{"compound": "CsAgS", "space_group": "P63/mmc", "method": "PBEsol+D3(BJ)", "hole conductivity effective mass (directional harmonic mean) [m₀]": 0.239}